DFT results

We ran GGA-PBEsol on Pt substituting for Ni in TiNiP in Pnma (1 in 8) and found that its substitution energy E_sub is 0.59 eV.